amorphous In-Ga-Zn oxide (In:Ga:Zn = 1:3:6), O atom (neighbours Ga at 1.89 Å (which has 5 O), Zn at 1.95 Å (4 O), Zn at 2.12 Å (4 O), Ga at 2.17 Å (4 O); 2.84 Å from the defect) at an O vacancy with one H 2.4 Å away (charge 0; as H on metal; the missing O was bonded to 1 Ga and 2 Zn; the metals nearest to the vacant site are Zn at 1.6 Å, Ga at 1.8 Å, Ga at 2.7 Å, Zn at 2.9 Å and Zn at 3.4 Å) by r2SCAN (remark: a learned potential made the glass; this form is never the stable one in HSE06) => net s spin on the atom (in its PAW sphere) 0.007 electrons, net p spin on the atom (in its PAW sphere) 0.066 electrons
hydroxylated wurtzite ZnO(0001), with 5.6 bridging OH per nm², surface O atom (bonded to H and Zn, and to Al of the adsorbate; 0.7 Å above the adsorbate-free surface's top heavy atom) beside reacted AlMe3 (split into C2H6Al (on O) and CH3 (on Zn)), coverage 0.92 per nm² by r2SCAN+rVV10 (remark: the slab has an unscreened polarization field; other products may be lower) => bond length O-H 0.96 Å, bond length O-Zn 1.99 Å, bond length O-Al (to the adsorbate) 1.82 Å
α-quartz silicon(IV) oxide, germanium replacing silicon complexed with tin replacing silicon, net spin 1 μB at charge -1 and 0 μB at charge -2 by DD-r2SCAN (remark: the same atoms are lower as another defect) => mass-weighted displacement ΔQ between the charge states (-1/-2) 3.99 amu^½ Å, largest displacement of an atom between the charge states (-1/-2) 0.35 Å
amorphous In-Ga-Zn oxide (In:Ga:Zn = 1:4:1), Zn atom (bonded to 4 O; 3.24 Å from the defect) at an O vacancy holding one H (charge -1; as H on metal; the missing O was bonded to 1 In and 2 Ga; nearest metals Ga at 1.8 Å, Ga at 2.0 Å, In at 2.5 Å, Zn at 3.3 Å and Ga at 3.4 Å) by LAK on r2SCAN geometries (remark: such values missed their lab check; a learned potential made the glass; it may ionize in a larger cell; metals trap two of the electrons, and in HSE06 such forms are almost never as stable as charge +1) => quadrupole coupling C_Q of ⁶⁷Zn -25.9 MHz
wurtzite gallium mononitride, lithium replacing gallium complexed with phosphorus replacing nitrogen, charge +1, spin 1/2, about C1 symmetry, nucleus: N with 1 Li at 1.88 Å and 3 Ga at 1.89 to 1.91 Å, 2.94 Å from the atom with the most spin, mean of 2 alike by r2SCAN on HSE06 geometries (remark: this charge is never the stable one) => quadrupole coupling eQVzz/h of ¹⁴N -1.66 MHz, net spin on the atom (in its Voronoi cell) 0.090 electrons
gas-phase ion-pair formation e⁻ + Co(CO)2(NO)(OH2) → Co(CO)(NO)(OH2)⁻ (as loosely held pieces) + CO⁺ + e⁻ by CCSD(T)//ωB97X-D3(BJ) (remark: not checked against measurements; some of this molecule's thresholds have a large triples correction) => thermochemical threshold energy at 0 K 14.33 eV
(001)-oriented hydroxylated monoclinic HfO$_{2}$ with 7.6 bridging OH per nm², one impact of a neutral 25 eV Ar atom, incident along the normal, aimed at a point 0.1 Å from the highest Hf atom, on a line that passes 1.83 Å from O at the top and 1.78 Å from O 0.3 Å below the top, slab at 0 K, depths below the host's highest atom, negative above it by r2SCAN molecular dynamics (remark: one trajectory, not a mean) => gain in potential energy (at 38.9 fs) 5.66 eV, gain in potential energy (at 47.9 fs) 4.32 eV, gain in potential energy (at 56.9 fs) 5.89 eV, gain in potential energy (at 65.9 fs) 7.21 eV, gain in potential energy (at 74.9 fs) 8.00 eV, gain in potential energy (at 115 fs) 8.24 eV
a-In-Ga-O (cation ratio In:Ga = 1:1), O atom (bonded to 2 In and 1 Ga; 3.85 Å from the defect) at two interstitial H from a split H2 (charge 0; as one H on metal and a hydroxyl; the metals nearest to either H are In at 1.8 Å, Ga at 2.3 Å, In at 2.7 Å, In at 2.7 Å and In at 2.8 Å) by r2SCAN (remark: such values missed their lab check; a learned potential made the glass; the sign means little, as η is near 1) => quadrupole coupling C_Q of ¹⁷O -5.62 MHz, field-gradient asymmetry η 0.98
Si$_{2}$N$_{2}$O on a Si(001) substrate, Si dangling bond (backed by three Si, a centre of the Pb family) with added Cl near the interface, 0.9 Å into the Si from interface 1 by HSE06 (remark: one site in one model; shallow levels aren't counted; a lower structure may be missing) => stable charge across the gap of Si 0.00 e
aqueous oxidation of the SiHF-Si back bond at an edge site of an H-capped Si10 cluster modelling silicon (100), by H$_{2}$O$_{2}$ with HCl, 3 further explicit waters, etchant at 1 mol/L, its parts already together, one-step oxidation by LC-ωPBE-D3(BJ)/SMD//B3LYP-D4 (remark: this method missed its lab check; the change with temperature is unreliable) => log10 of the Eyring rate per bond in s⁻¹ (80 °C, 1 mol/L of preassociated etchant) -3.9
monoclinic zirconium oxide [P2$_{1}$/c], carbon replacing oxygen complexed with hafnium replacing zirconium, charge -1, spin 1/2, on the O site with 4 Zr at a mean 2.21 Å, about C1 symmetry, nucleus: O with 4 Zr at 2.14 to 2.28 Å, 2.69 Å from the atom with the most spin by PBEsol on HSE06 geometries (remark: this charge is never the stable one) => isotropic ¹⁷O hyperfine coupling a -3.88 MHz, axial ¹⁷O hyperfine coupling b (A∥ = a + 2b) -4.66 MHz, quadrupole coupling eQVzz/h of ¹⁷O -0.83 MHz, net spin on the atom (in its Voronoi cell) 0.028 electrons
a-In-Zn-O (cation ratio In:Zn = 5:1), In atom (bonded to 6 O; 3.99 Å from the defect) at an O vacancy (charge +2; the missing O was bonded to 3 In and 1 Zn; nearest metals Zn at 2.1 Å, In at 2.4 Å, In at 2.5 Å, In at 2.6 Å and In at 3.1 Å) by HSE06 on r2SCAN geometries (remark: such values missed their lab check, which had only other elements; a learned potential made the glass) => quadrupole coupling C_Q of ¹¹⁵In 244 MHz
HfZrO4 [P-1], Co on Zr's site, an ordered alloy, with the pure elements as reservoirs by rev-vdW-DF2 with HSE06 band edges (remark: not checked against measurements) => formation energy with Fermi level in mid gap 8.89 eV, most stable charge with Fermi level in mid gap -2 e
surface decomposition of SiBrI* to SiBr* + I* on the Si termination of Mo$_{5}$Si$_{3}$(110) by rev-vdW-DF2 (remark: not checked against measurements) => reaction energy (each species adsorbed separately) -0.64 eV
a-Ga-Zn-O (cation ratio Ga:Zn = 1:1), Ga atom (bonded to 4 O; 3.13 Å from the defect) at an O vacancy holding one H (charge -1; as H on metal; the missing O was bonded to 1 Ga and 3 Zn; nearest metals Ga at 1.8 Å, Zn at 2.6 Å, Zn at 2.6 Å, Zn at 2.7 Å and Ga at 2.8 Å) by r2SCAN (remark: not checked against measurements; a learned potential made the glass; metals trap two of the electrons; includes a lasting rearrangement of the glass; without the cell's charged background, about 0.2 eV higher per unit of positive charge; with the core hole its sign may differ) => initial-state Ga 1s binding-energy shift (relative to its element's mean in the defect-free film) 0.39 eV, initial-state Ga 1s binding-energy shift (relative to the same atom without the defect) 0.02 eV
A-lanthanum(III) oxide, vacancy on the oxygen sublattice complexed with a vacancy on the oxygen sublattice, charge +1, spin 1/2, on the O site with 6 La at a mean 2.73 Å and the O site with 4 La at a mean 2.39 Å, about Cs symmetry, nucleus: La with 6 O at 2.33 to 2.74 Å, 6.94 Å from the atom with the most spin by DD-PBE0 on HSE06 geometries => net spin on the atom (in its Voronoi cell) 0.081 electrons